First-principles data

* bare WC(0001), ending in W, ordered monolayer of the amine C18H39N (R-NH2 → RNH2*, R = octadecyl), 4.55 molecules per nm², 1 per cell: rev-vdW-DF2 (remark: not checked against measurements) reaction energy per molecule (from the uncoated surface and the gas, negative if favourable) -2.58 eV, reaction energy per area (from the uncoated surface and the gas, negative if favourable) -11.8 eV/nm², work function of the uncoated surface 5.14 eV
* reaction Ru(tmm)(CO)3* → Ru(tmm)(CO)2* + CO* on Al-terminated RuAl(100) precovered with 6.2 CH3 per nm², 1.61 nm² cell, tmm: trimethylenemethane: rev-vdW-DF2 (remark: this method missed its lab check on clean surfaces' barriers; DFT didn't follow the whole path) activation barrier from the adsorbed reactant 1.42 eV, energy of the transition state relative to the gas-phase reactant 0.80 eV, energy of the transition state less that on the clean surface, both relative to the gas 1.97 eV
* GaN, Ru interstitial defect (Ru_i), charge +1, spin 1/2, about Cs symmetry, nucleus: Ga with 4 N at 1.90 to 1.94 Å, 4.2 Å from the atom with the most spin: r2SCAN on HSE06 geometries (remark: this charge is never the stable one) quadrupole coupling eQVzz/h of ⁶⁹Ga 1.62 MHz, net spin on the atom (in its Voronoi cell) 0.027 electrons
* Ir(C2H4)2(acac)* on Ir(111) with 5.6 pre-adsorbed CO* per nm², 1.61 nm² cell, acac: acetylacetonate: rev-vdW-DF2 shortest bond from adsorbate Ir to surface Ir 2.66 Å, shortest bond from adsorbate C to surface Ir 2.11 Å, longest Ir-C bond length within the adsorbate 2.17 Å, longest C-C bond length within the adsorbate 1.50 Å, longest Ir-O bond length within the adsorbate 2.20 Å, C-O bond length within the adsorbate 1.25 Å